First-principles data

H2 adsorbed on a full inhibitor layer of benzenethiol (bound by PhSH + OH* → C6H5S* + H2O; 2.7 per nm²) on amorphous Al₂O₃ film surface with an areal OH density of 7.2/nm² (1.11 nm² of surface per supercell) was studied in r2SCAN+rVV10 (remark: includes a surface proton's move; one patch of a glass that a learned potential made; the reference surface relaxed to a lower form; the slab has a lower form), where its minimum interatomic distance between H of the adsorbed molecule and Al of the substrate surface equals 2.43 Å and its Bader net charge of the adsorbate equals -0.01 e.